Ca4Sb2S [I-42d], neutral Ca_i, 28-atom host supercell, chemical potentials taken from the elemental phases
functional: PBEsol
formation enthalpy: 2.86 eV

La2YSb2 [P4/mbm], neutral Sb vacancy, 30-atom cell, from the pure elements
functional: PET-MAD-S 1.6 (machine-learned potential)
formation enthalpy: 3.76 eV

Zr4FeGa [P4/mcc], neutral Va_Zr, 24-atom host supercell, chemical potentials taken from the elemental phases
functional: r2SCAN+rVV10
formation enthalpy: 2.99 eV

Au5AgSi [P4/mmm], neutral Va_Si, 28-atom host supercell, chemical potentials taken from the elemental phases
functional: TM
remark: doubtful: it includes the strain energy of another functional's geometry
formation enthalpy: 1.13 eV

InAl4PAs4 [Imm2], neutral P_In, 50-atom host supercell, chemical potentials taken from the elemental phases
functional: HSE06
remark: doubtful: it includes the strain energy of another functional's geometry
formation enthalpy: 2.55 eV

K2AuAsS4 [P21/m], neutral S_Au, 32-atom host supercell, chemical potentials taken from the elemental phases
functional: r2SCAN+D3(BJ)-ATM
remark: doubtful: it includes the strain energy of another functional's geometry
formation enthalpy: 0.99 eV

YSO [Cmce], neutral O_i, 36-atom host supercell, chemical potentials taken from the elemental phases
functional: HSE06
formation enthalpy: -0.67 eV

Zr3Ni8Al [Cm], neutral Va_Ni (site 1 of 4), 36-atom host supercell, chemical potentials taken from the elemental phases
functional: PBEsol
formation enthalpy: 1.96 eV

Y2PdCu3Ga4 [P-4m2], neutral Ga vacancy (site 3 of 3), 30-atom cell, from the pure elements
functional: r2SCAN+SOC
remark: doubtful: it includes the strain energy of another functional's geometry
formation enthalpy: 1.83 eV

GaAl7P8 [P3m1], neutral P vacancy (site 2 of 8), 48-atom cell, from the pure elements
functional: r2SCAN
formation enthalpy: 4.59 eV

B6N3P2As [P3m1], neutral Va_As, 48-atom host supercell, chemical potentials taken from the elemental phases
functional: LDA
remark: doubtful: it includes the strain energy of another functional's geometry
formation enthalpy: 2.71 eV

Y2Pt5Cu5 [Pmmm], neutral Pt_Y (6-fold site), 24-atom host supercell, chemical potentials taken from the elemental phases
functional: r2SCAN
formation enthalpy: 3.63 eV

Sc5N4 [R-3m], neutral Va_N (site 1 of 2), 36-atom cell, N-rich growth conditions
functional: PBEsol
formation enthalpy: 4.61 eV

Ba2AuGa3Al4 [P-4m2], neutral Al-on-Ga antisite (5-fold site), 30-atom cell, from the pure elements
functional: r2SCAN
formation enthalpy: 0.44 eV

La3PdSn3Ge2 [P31m], neutral Va_Sn, 27-atom host supercell, chemical potentials taken from the elemental phases
functional: optB88-vdW
remark: doubtful: it includes the strain energy of another functional's geometry
formation enthalpy: 0.64 eV

In6P4AsSb [C2], neutral O interstitial, 36-atom cell, from the pure elements
functional: optB86b-vdW
remark: doubtful: it includes the strain energy of another functional's geometry
formation enthalpy: -1.64 eV

CaAu6Zn6 [P6/mmm], neutral H_i, 39-atom host supercell, chemical potentials taken from the elemental phases
functional: PET-MAD-S 1.6 (machine-learned potential)
formation enthalpy: 0.71 eV

MgAuIn [P-62m], neutral H interstitial, 27-atom cell, from the pure elements
functional: OFR2
remark: doubtful: it includes the strain energy of another functional's geometry
formation enthalpy: 0.57 eV

In3GaAl4P8 [Pm], neutral Va_P (site 3 of 8), 32-atom host supercell, chemical potentials taken from the elemental phases
functional: LDA
remark: doubtful: it includes the strain energy of another functional's geometry
formation enthalpy: 3.16 eV

In3Ga2P2Sb3 [Cm], neutral Va_Ga (next to 4 Sb), 30-atom host supercell, chemical potentials taken from the elemental phases
functional: PBEsol
remark: doubtful
formation enthalpy: 1.47 eV

Ti3Co5B2 [P4/mbm], neutral C interstitial, 40-atom cell, from the pure elements
functional: LDA
remark: doubtful: it includes the strain energy of another functional's geometry
formation enthalpy: 0.60 eV

Si2Se, neutral Va_Si (next to 4 Si) in a sheet, 24-atom cell, Se-rich growth conditions
functional: PBEsol
formation enthalpy: 1.80 eV

LaYZnAl [F-43m], neutral Al_Y, 32-atom host supercell, chemical potentials taken from the elemental phases
functional: PET-MAD-S 1.6 (machine-learned potential)
formation enthalpy: 0.83 eV

Au2AgAl [P4/mmm], neutral Al-on-Au antisite, 32-atom cell, from the pure elements
functional: PET-OMat-S (machine-learned potential)
formation enthalpy: 0.28 eV